DFT results

compound; case; functional; result
gaseous Fe(CO)(NO)2⁺; doublet, cation of: carbonyldinitrosyliron; ωB97X-D3(BJ); "Fe–C distance 2.116 Å; center-to-ligand d_min(Fe–N) 1.739 Å; max. central atom-ligand distance d(Fe-N) 1.757 Å; smallest carbon–iron–nitrogen angle 116 °; largest ∠C–Fe–N 124 °; bond angle ∠(N–Fe–N) 119 °"
gaseous Fe(CO)2(NO)2; name: dicarbonyldinitrosyliron; ωB97X-D3(BJ); "central atom–ligand distance d(Fe–C) 1.934 Å; central atom–ligand distance d(Fe–N) 1.720 Å; bond angle ∠(C–Fe–C) 101 °; ∠C–Fe–N 107 °; bond angle ∠(N–Fe–N) 126 °"
gaseous FeCp2; -; PBE0-D3(BJ); "Fe-C bond length (central atom to ligand) 2.038 Å; IAO atomic charge at the Fe centre 0.79 e; q_Bader(Fe), central atom 0.78 e"